DFT results

one chlorine atom introduced into the amorphous W$_2$C structure, in one cell, at the highest saddle of the easiest endless path, with nearby atoms W 2.26, W 2.32, W 2.36, W 2.43, C 2.58 Å away, without zero-point energy; r2SCAN (remark: not checked against measurements; the glass itself settled at a saddle, which makes this unsure; a most stable site has a host atom moved to another place, and a lower one may have been missed; for H in metallic glasses such barriers are mostly above the measured ones; a learned potential made the glass); activation energy of diffusion: 4.53 eV
CH$_4$ on mono-Br-terminated Si(100)-(2×1), both dimer atoms carrying one Br each, undissociated, 0.85 molecules/nm²; RPBE-D3//r2SCAN+rVV10 (remark: not checked against measurements); adsorption energy (negative if bound): -0.13 eV
amorphous SiO$_2$ slab bearing 4.1 OH per square nanometer of surface, band of the Si-Cl stretch of Cl bonded to Si (one mode per cell) at the reacting site after the step O-H* + SiMe3Cl → O-SiMe2Cl* + CH4, cell area 1.5 nm²; rev-vdW-DF2 (remark: one small patch, and a learned potential made the glass; the product may have lower forms); mean length of the stretching bonds: 2.114 Å
amorphous Ga-Zn oxide (Ga:Zn = 2:1), O atom (of a hydroxyl; neighbours Zn at 1.91 Å (which has 4 O), Ga at 2.03 Å (5 O); H at 0.974 Å; 0.97 Å from the defect) at interstitial H (charge +1; as a hydroxyl; nearest metals Zn at 2.4 Å, Zn at 2.5 Å, Ga at 2.6 Å, Zn at 2.7 Å and Ga at 3.0 Å), 1 eV broadening, energy scale calibrated to ZnO's measured peak; LAK with a full core hole on r2SCAN geometries (remark: not checked against measurements; a learned potential made the glass; includes a lasting rearrangement of the glass); peak cross-section of the O K-edge absorption (1st of 2 peaks): 1.21 Mb; peak cross-section of the O K-edge absorption (2nd of 2 peaks): 0.44 Mb
adsorbate-free Au(111) surface, ordered monolayer of the phosphonic acid C10H6F17O3P (R-PO(OH)2 → RPO3* + H2, R = 1H,1H,2H,2H-perfluorodecyl), 3.43 molecules per square nanometre, with 1 in the computational cell; r2SCAN+rVV10 on rev-vdW-DF2 geometries (remark: not checked against measurements; without the herringbone reconstruction); reaction energy per molecule (from the uncoated surface and the gas, negative if favourable): 0.29 eV; work function of the uncoated surface: 5.28 eV
LaF3(0001), reaction La* + 3 F* + 2 CH3CN(g) → La vacancy + LaF3(CH3CN)2(g) at a top La atom (originally bonded to 9 F), 1.33 nm² cell; r2SCAN+rVV10 (remark: not checked against measurements); overall reaction energy per atom removed: 4.69 eV
monoclinic HfO$_2$ [No. 14], Nb replacing Hf adjacent to Lu replacing Hf (Nb$_{\mathrm{Hf}}$–Lu$_{\mathrm{Hf}}$), charge +1, spin 1/2, about C1 symmetry, nucleus: Nb with 7 O at 1.89 to 2.25 Å, part of the defect, 3.7 Å from the atom with the most spin; HSE06 (remark: transition-metal guests' couplings missed their lab check); principal ⁹³Nb hyperfine value (smallest in size): -1.20 MHz; principal ⁹³Nb hyperfine value (middle in size): -2.13 MHz; principal ⁹³Nb hyperfine value (largest in size): -2.43 MHz; core-polarization part of the isotropic ⁹³Nb hyperfine coupling: 0.08 MHz
bond-breaking step that turns adsorbed TiI₄ into adsorbed TiI₃ plus iodine adatom on Si/Ti-terminated Ti₅Si₃(0001); harmonic transition-state theory on optB88-vdW//rev-vdW-DF2 (remark: the same calculation in rev-vdW-DF2 missed its lab check on barriers; the program warned about an electronic state; it probably has a faster way to split; no saddle, as the path falls straight to the products; further bonds break past the saddle); log10 of the forward rate constant in s⁻¹ (200 °C): 13.0; log10 of the forward rate constant in s⁻¹ (300 °C): 12.9; log10 of the forward rate constant in s⁻¹ (400 °C): 12.8; log10 of the backward rate constant in s⁻¹ (300 °C, per site at unit coverages): -6.0
amorphous multicomponent oxide with In, Ga and Zn cations in a mole ratio of 3:2:1, In atom (bonded to 5 O at 2.07 to 2.29 Å), sample 4, generated by quenching, no defect introduced; LAK on r2SCAN geometries (remark: such values missed their lab check, which had only other elements; a learned potential made the glass); quadrupole coupling C_Q of ¹¹⁵In: 147 MHz
exchange reaction HfH$_2$I$_2$(g) + SiH$_4$(g) → HfH$_3$I(g) + SiH$_3$I(g); ωB97M-V//ωB97X-D3(BJ) (remark: not checked against measurements); reaction enthalpy at 298 K: 122.8 kJ/mol; Gibbs energy of reaction at 100 °C and 1 bar: 117.3 kJ/mol; Gibbs energy of reaction at 200 °C and 1 bar: 115.3 kJ/mol; Gibbs energy of reaction at 300 °C and 1 bar: 113.2 kJ/mol; Gibbs energy of reaction at 400 °C and 1 bar: 110.9 kJ/mol
AlN(10$\bar{1}$0) with OH and H coadsorbed one per site on all first-layer Al and N atoms respectively, band of the antisymmetric C-H stretch of CH3 bonded to N (the higher in wavenumber of 2 such; 5 modes per cell) at the reacting site after the step O-H* + Hf(NMe2)4 → O-Hf(NMe2)3* + HNMe2, cell area 0.9 nm²; r2SCAN+rVV10 (remark: the product may have lower forms); mean length of the stretching bonds: 1.096 Å
diamond-cubic Ge [No. 227], Li interstitial adjacent to Ga at a substitutional site (Li$_{\mathrm{i}}$–Ga$_{\mathrm{Ge}}$), at the measured lattice, charge 0, atom: Ge with 3 Ge at 2.44 to 2.48 Å, 1 Ga at 2.47 Å and 1 Li at 2.78 Å, 2.5 Å from the defect; PBEsol ΔSCF on r2SCAN geometries (remark: such values missed their lab check; one k-point can split like atoms by about 0.3 eV); core-level Ge 2p binding-energy shift (relative to the perfect crystal): -0.19 eV
SiHCl$_3$(ads) → SiHCl$_2$(ads) + Cl(ads) on Me-amd-precovered (1.9 nm⁻²) Ni/Si-terminated NiSi(111), 1.54 nm² cell, Me-amd: N,N'-dimethylacetamidinate; harmonic transition-state theory on RPBE//rev-vdW-DF2 (remark: the layer rearranges into a higher form than its reference, and a lower one may exist; the search may have missed a lower arrangement of the layer; the path may rise further; only an estimate, as no saddle converged; the reactant is unbound in this method, so this means little); log10 of the forward rate constant in s⁻¹ (200 °C): 2.0; log10 of the forward rate constant in s⁻¹ (300 °C): 3.7; log10 of the forward rate constant in s⁻¹ (400 °C): 4.9
hydroxylated anatase TiO$_2$(001) slab with 4.7 terminally bound OH per nm² of surface, surface O atom (bonded to 2 Ti, and to Mo of the adsorbate; 1.1 Å below the adsorbate-free surface's top heavy atom) beside the adsorbed product of the step O-H* + MoO2Cl2 → O-MoO2Cl* + HCl, surface coverage 0.78 nm⁻²; r2SCAN on r2SCAN+rVV10 geometries (remark: the real surface's full reconstruction is left out; the product may have lower forms); Bader charge of O (ground state): -1.09 e; Bader charge of O (with the core hole, counting its charge): -0.72 e
a-InGaO (In:Ga = 1:2), O atom (of a hydroxyl; neighbours Ga at 1.87 Å (which has 4 O), Ga at 1.96 Å (6 O); H at 0.976 Å; 0.98 Å from the defect) at interstitial H (charge +1; as a hydroxyl; nearest metals Ga at 2.4 Å, Ga at 2.5 Å, In at 3.0 Å, Ga at 3.2 Å and Ga at 3.3 Å); LAK with a full core hole on r2SCAN geometries (remark: such values missed their lab check; a learned potential made the glass; includes a lasting rearrangement of the glass); shift of the onset of the O K-edge absorption (relative to the same atom without the defect): 2.27 eV; shift of the centroid of the O K-edge absorption (relative to the same atom without the defect): 0.91 eV
a-InGaO (In:Ga = 1:1), O atom (neighbours Ga at 1.86 Å (which has 4 O), In at 2.12 Å (5 O), In at 2.14 Å (5 O); 2.19 Å from the defect) at an O vacancy (charge +2; the missing O was bonded to 1 In and 2 Ga; nearest metals Ga at 1.8 Å, Ga at 2.3 Å, In at 2.5 Å, In at 3.1 Å and In at 3.4 Å); LAK ΔSCF on r2SCAN geometries (remark: not checked against measurements; a learned potential made the glass; without the cell's charged background, about 0.2 eV higher per unit of positive charge); core-level O 1s binding-energy shift (relative to its element's mean in the defect-free film): 0.44 eV
hydroxylated α-Al$_2$O$_3$(0001) with 15.3 bridging OH per nm², reaction O-H* + (O)2SiH2* → (O)3SiH* + H2 (later ligand exchange; following O-H* + SiH2Cl2 → O-SiH2Cl* + HCl and then O-H* + O-SiH2Cl* → (O)2SiH2* + HCl; the grafted Si is bonded to two O of the surface), 1.37 nm² supercell; HSE06-D3(BJ)//r2SCAN+rVV10 (remark: r2SCAN+rVV10 missed its lab check on barriers); activation barrier: 1.32 eV; reverse barrier (from the adsorbed products): 1.60 eV
aqueous oxidation of the Si-As bond of SiH2(OH)-AsH2 (a cluster model of arsenic-doped silicon) by H2O2 with HF, stepwise oxidation mechanism, with 3 additional explicit waters, etchant as a preformed complex at 1 M; ωB97M-V/SMD//B3LYP-D4 (remark: this method missed its lab check); electronic energy of the reactant complex relative to the separated reactants: -31.2 kJ/mol; electronic energy of the intermediate relative to the separated reactants (adduct): 42.2 kJ/mol; electronic energy of the second transition state relative to the separated reactants (As-O forms, Si-As breaks, O-O breaks and 2 H transfers): 46.7 kJ/mol; electronic energy of the product complex relative to the separated reactants: -428.0 kJ/mol
Mg-for-Hf substitution at the (100)-plane 180° ferroelectric domain wall in o-phase (Pca2_1) Hf$_{0.5}$Zr$_{0.5}$O$_2$, tetragonal order reversed, polar layers in registry, cation planes alternating along the c axis, q = -2 e, defect site (0, 0, 0) referred to the non-polar parent cell, 1 defect / 51 Å² of wall, O-through-cation-plane wall motion; r2SCAN+rVV10 (remark: not checked against measurements); barrier for the same area of wall without the defect: 0.112 eV
bare MgO(100) modified by 2:1 Cl-for-O replacement (0.7/nm²), recoil ejection of Mg from the surface, 0 K, 1.41 nm² cell, one trajectory: Mg kicked outward along the normal with 12.66 eV, 4 Mg-O and 1 Mg-Cl bonds to the surface, 2.45 Å below the topmost atom; r2SCAN molecular dynamics; gain in potential energy (at 5.43 fs): 0.80 eV; gain in potential energy (at 11.16 fs): 2.42 eV; gain in potential energy (at 16.38 fs): 3.96 eV; gain in potential energy (at 23.49 fs): 5.89 eV; gain in potential energy (at 32.1 fs): 7.84 eV; gain in potential energy (at 40.68 fs): 8.99 eV
ordered Mg$_{0.25}$Zn$_{0.75}$Se [No. 215], Al replacing Mg (Al$_{\mathrm{Mg}}$), ordered alloy; r2SCAN with HSE06 band edges (remark: this method missed its lab check); highest stable charge: 1 e; lowest stable charge: 0.00 e
alpha-GaN, Mn replacing Ga adjacent to Cd replacing Ga (Mn$_{\mathrm{Ga}}$–Cd$_{\mathrm{Ga}}$), charge -1, spin 2, about Cs symmetry, nucleus: Ga with 4 N at 1.95 Å, 3.18 Å from the atom with the most spin, mean of 2 alike; PBEsol on HSE06 geometries (remark: the isotropic part lacks core polarization); isotropic ⁶⁹Ga hyperfine coupling a: 13.8 MHz; axial ⁶⁹Ga hyperfine coupling b (A∥ = a + 2b): 0.76 MHz
gas-phase addition Rh(Me-amd)(CO)$_2$ + Cl$_2$ = Rh(Me-amd)Cl$_2$(CO)$_2$, Me-amd: N,N'-dimethylacetamidinate; ωB97X-D3(BJ) (remark: spin-contaminated); activation entropy at 298 K and 1 bar (from separated reactants, singlet path): -152.6 J/(mol K); zero-point contribution to the activation enthalpy (from separated reactants, singlet path): 0.5 kJ/mol
BN, struck B lattice atom, hexagonal BN structure, atom with 3 N neighbours, 192 atoms at 0 K, lattice from r2SCAN+rVV10, recoil direction [-0.46 -0.54 1 -0.4] (46° from a bond), passing 1.0 Å from the N atom 1.0 Å along the path, one run with a 24.8 eV recoil; r2SCAN molecular dynamics; time of the highest potential energy: 27.4 fs; distance of the struck atom from its site (at the highest potential energy): 3.19 Å; closest B-B approach in the cell: 1.43 Å; closest B-N approach in the cell: 1.14 Å; closest N-N approach in the cell: 2.23 Å